Computed values

- an extra W atom in hydrogenated amorphous silicon nitride (SiN:H) with 20% H, charge +1, mean over cells' lowest sites: DFT (r2SCAN) (remark: the glass is a bond-switching model) W Bader charge 1.59 e, N↑ − N↓ 1 μB
- excess W atom in non-crystalline Ta3N5, charge +6, mean over cells: DFT (r2SCAN) (remark: a learned potential made the glass) Bader charge of W at the start of migration 2.62 e, total spin moment at the initial state (IS) of the hop 0.0 μB, nearest-neighbour distance of W in the initial state of migration 1.87 Å, initial-state strain energy of the glass matrix for migration 6.95 eV
- bare (110)-oriented tungsten surface, surface W atom (bonded to 10 W, and to Cl of the adsorbate; level with the adsorbate-free surface's top heavy atom; one of 2 alike) beside intact adsorbed ZrCl4, coverage 0.88 per nm²: r2SCAN on r2SCAN+rVV10 geometries (remark: partly dissociated, with a bond stretched by over 18%) ground-state q_Bader(W) 0.11 e, Bader charge of W with the core hole (hole charge included) -0.46 e, difference between the highest and lowest initial-state W 4f7/2 shifts of like atoms 0.05 eV
- cubic RhAl (rhodium aluminide) (Pm-3m), W diffusion by exchange with a vacancy, on Al's site, paired with a vacancy of Al: DFT (r2SCAN) net atomic charge of W from Bader analysis, lowest-energy state 1.01 e, local magnetic moment on W in the most stable configuration 0 μB, defect-induced volume change upon relaxation, lowest-energy state -0.4 Å^3, shortest W-Rh distance in the lowest-energy state 2.54 Å, shortest W-Al distance in the lowest-energy state 3.00 Å